With PET-OMAD-S (machine-learned potential), we obtain for monoclinic Cd3HgSe2Te2 in Pm a bulk modulus B of 45 GPa.